Computed values

erniggliite (Tl2SnAs2S6)
functional: r2SCAN+rVV10
formation energy per atom: -0.40 eV atom⁻¹